PET-MAD-S 1.6 (machine-learned potential) predicts that In4Ga2P5As (P3m1) (remark: without LO-TO splitting) has a top zone-centre optical mode of 368 cm^-1.
rVV10 gives VHf2Te6 (C2/m) a N(E) within ~0.2 eV of EF of 0.558 states/eV per atom, a DOS spin polarization near EF of 62.21 %, a modulus of rigidity (Hill average) of 11.87 GPa, a Young's modulus (Voigt–Reuss–Hill average) of 31.36 GPa, a maximum spin magnetic moment on a single atom of 1.654 μB and a Poisson's ratio (Hill) of 0.321.
r²SCAN gives PbNiC2O6 (R-3m) a theoretical density of 5.585 g/cm^3, a mean NN distance of 1.519 Å, a cell length a of 4.947 Å, a unit-cell edge length c of 16.24 Å and a Ni-site bond length averaged over the 6 nearest neighbours of 2.030 Å.
PBEsol predicts that PdRhLa2B2N2 (P-4m2) has a N(E) within ~0.2 eV of EF of 0.292 states/eV per atom, a modulus of rigidity (Hill average) of 74.94 GPa, a Young's modulus (Voigt–Reuss–Hill average) of 196.3 GPa, an elastic stiffness c11 of 239.0 GPa, an elastic stiffness c12 of 131.2 GPa and an elastic stiffness c13 of 128.2 GPa.
WC gives Sc2O (P-3m1) a N(E) within ~0.2 eV of EF of 0.972 states/eV per atom and a mean magnitude of the group velocity on the Fermi surface of 2.411 10⁵ m/s.
r²SCAN predicts that MgBeGe2P4 (I-4) (in the unit cell of BeCdGe2P4) has a mean NN distance of 2.290 Å and a Mg-site bond length averaged over the 4 nearest neighbours of 2.480 Å.
r²SCAN+D3(BJ) predicts that C14H4Br10 (P-1) has a CBM effective mass of 0.67 m₀.
LDA predicts that carbon disulfide (Cmce) (external pressure of 1 GPa) has a computed minimum direct band gap of 2.048 eV.
r²SCAN+D3(BJ) gives C26H10N4Se4 (P-1) a computed Eg of 0.4 eV.
PBEsol gives YSrF5 (P4/mmm) (in the unit cell of SrLaF5) a CBM effective mass of 0.54 m₀.
PET-OMat-S (machine-learned potential) gives Mn2PdB (Cmcm) (remark: not the ground state) a modulus of rigidity (Hill average) of 77.31 GPa, a Young's modulus (Voigt–Reuss–Hill average) of 201.1 GPa, a Poisson's ratio (Hill) of 0.300, a longitudinal wave speed cL in a polycrystal of 5.638 km s⁻¹, an isotropic aggregate VS of 3.012 km s⁻¹ and a θD from the mean sound velocity of 449.5 K.
HSEsol+SOC gives Hf3Ti2In3 (Immm) (+3.6% shear strain between [001] and [100]) a computed Eg of 0.0 eV.
LDA (VWN) gives AlCu2Ti (Fm-3m) a computed Eg of 0.0 eV.
PBEsol gives FePt6Zn (P4/mmm) a cell volume per atom of 14 A^3/atom.
rVV10 predicts that C10F8N2 (P21/c) (remark: without LO-TO splitting) has a top zone-centre optical mode of 2087 cm^-1.
AM05 predicts that Au4Pd (Immm) (remark: doubtful: it includes the strain energy of another functional's geometry) has a formation enthalpy of 0.0 eV atom⁻¹.